With r2SCAN molecular dynamics, we obtain for the recoil ejection of H from the surface of Si(111), with one H on each top Si atom, then modified (added H: 6.9 per nm²) (kick along the outward normal to the H atom, which has 1 H-Si bond to the surface and is outermost, 1.15 nm² cell at 0 K, one trajectory after a recoil of 4.243 eV) an out-of-plane kinetic energy of the hydrogen atom at 1.94 fs of 3.59 eV, an out-of-plane kinetic energy of the hydrogen atom at 4.16 fs of 2.24 eV, an out-of-plane kinetic energy of the hydrogen atom at 7.02 fs of 0.99 eV, an out-of-plane kinetic energy of the hydrogen atom at 11.61 fs of 0.34 eV and an out-of-plane kinetic energy of the hydrogen atom at 20.76 fs of 0.05 eV.